{"formula": "α-cristobalite SiO₂(101) slab terminated by 4.9 single Si–OH groups per nm² of surface", "case": "etch step (*CH2)SiF(CH3)2 + HF(g) → *CH3 + SiF2(CH3)2(g) (HF breaking the last Si-C back bond), 1.63 nm² surface cell", "xc": "r²SCAN+rVV10", "highest occupied level of the slab (after the step, with any gaseous product gone, relative to vacuum) [eV]": -7.98, "lowest unoccupied level of the slab (after the step, with any gaseous product gone, relative to vacuum) [eV]": -1.35, "change in the cell's outward dipole (after the step, with any gaseous product gone, from the surface before the step) [e Å]": -0.19}